Calculated properties

[r2SCAN+rVV10] MgAl2O4 with an amorphous structure, reaction Mg-O + HF → Mg-F + H-O of one molecule with one Mg-O bond, at one 2.09 Å bond picked as typical, with the attacked Mg bonded to 4 O, and the leaving O to 2 Al and 2 Mg at angles of 84°, 102° and 129° to the bond, in the product (remark: a learned potential made the glass; other bonds change too; the molecule falls apart with no barrier): internuclear distance r between the attacked magnesium and the leaving oxygen = 2.88 Å, d(Mg–F) between the attacked atom and the F from the molecule = 2.00 Å, separation of the migrating hydrogen from the molecule-derived fluorine = 3.23 Å, d(O_leaving–H_transferred) = 0.99 Å
[r2SCAN+rVV10] MgSiO3 with an amorphous structure, reaction Mg-O + NH3 → Mg-NH2 + H-O of one molecule with one Mg-O bond, at one 1.88 Å bond picked for a low product, with the attacked Mg bonded to 4 O, and the leaving O to 1 Si and 2 Mg at angles of 118° and 119° to the bond, with the molecule beside it, before it reacts (remark: a learned potential made the glass; other bonds change too): internuclear distance r between the attacked magnesium and the leaving oxygen = 1.95 Å, d(Mg–N) between the attacked atom and the N from the molecule = 2.16 Å, separation of the migrating hydrogen from the molecule-derived nitrogen = 1.02 Å, d(O_leaving–H_transferred) = 4.02 Å